Simulation summary

Task: estimate the r2SCAN+rVV10 result for In replacing Pb (In_Pb) (site 1 of 4) in Pb4Sn2Se5Te [P3m1, trigonal] (1 of 12 replaced) (remark: doubtful: it includes the strain energy of another functional's geometry).
Answer: substitutional energy 0.45 eV

Q: What does r2SCAN give for ZnGa2S2TeSe [P1]?
A: The arithmetic mean of the Voigt and Reuss shear moduli is 27.32 GPa, the modulus of elasticity (Hill average) is 68.36 GPa, the maximum zone-centre phonon frequency ω_max of the modelled cell is 343.4 cm^-1, the ZnGa2S2Te2–ZnGa2S2Se2 mixing energy (P1 endmembers as reference) is 4.948 meV atom⁻¹, the isotropic Poisson ratio (VRH) is 0.251 and the polycrystalline longitudinal sound velocity is 4.197 km/s.

Q: What does r2SCAN give for VTaO4 (010) [P2_1/c, monoclinic] (d_slab = 9.4 Å)?
A: The maximum local spin moment is 1.667 Bohr magnetons.

Q: What does r2SCAN give for Ti replacing Si (Ti_Si) in Mn5Si3-type Y5Si3 (1 of 12 replaced)?
A: The substitutional energy is 3.33 eV.

Q: What does r2SCAN+SOC give for a neutral vanadium-site vacancy (v_V) in VTa4NbC6 [P-3m1, trigonal] (48-site supercell, all Δμ = 0 relative to the elemental phases) (remark: doubtful)?
A: The formation energy E_f is 4.36 eV.

Task: estimate the EV93 result for CsRb2MgBr5 [Immm, orthorhombic].
Answer: mean electronic dielectric constant ε∞ 2.619 and direction-averaged n(0) 1.618

Q: What does HSE06 give for the (11-20) surface of PtAu3 [P-6m2] (4.2 Å film) (remark: doubtful)?
A: The electronic density of states near the Fermi level (within about 0.2 eV) is 0.457 states/eV per atom.

Q: What does optPBE-vdW give for Cu2InAlTe4 (100) [I-42m, tetragonal] (d_slab = 15.2 Å)?
A: The ionisation energy is 4.61 eV.